Calculated properties

crystal, symmetry, system, theory, remark, initial-state As 3d binding-energy shift from the perfect crystal (mean over 3 atoms 2.6 Å from the defect's centre) [eV], initial-state As 3d binding-energy shift from the perfect crystal (mean over 3 atoms 3.5 Å from the defect's centre) [eV], initial-state As 3d binding-energy shift from the perfect crystal (one atom 3.7 Å from the defect's centre) [eV], initial-state As 3d binding-energy shift from the perfect crystal (one atom 4.7 Å from the defect's centre) [eV], initial-state As 3d binding-energy shift from the perfect crystal (mean over 3 atoms 5.4 Å from the defect's centre) [eV]
zinc-blende GaAs, F-43m, "Sn on Ga's site next to interstitial H, charge 0", r²SCAN, such values missed their lab check; one k-point can split like atoms by about 0.3 eV, 0.05, 0.01, -0.12, 0.05, -0.06